Calculated properties

We ran HISS on the zirconium-zirconium pair (Zr_{Si}–Zr_{Si}) in quartz (silicon dioxide) (P3221) (overall spin moment 1 μB when the defect charge is +1, 0 μB when it is 0) (remark: it has rearranged away from the named sites; the pair isn't bound at some charges; one vibration describes it poorly; from an extrapolated curve; such barriers missed their lab check, and real ones can be far lower) and found that its hole capture barrier from Marcus theory (initial charge state 0) is 0.07 eV. When SiMe3(NMe2) adsorbed on diamond(111), with one H on each top C atom (molecular adsorption, coverage 1.14 nm⁻²) is calculated with r2SCAN+rVV10, the Bader net charge on the adsorbed molecule or its fragments is -0.02 e and the adsorption-induced change in vacuum level, ΔE_vac is -0.17 eV.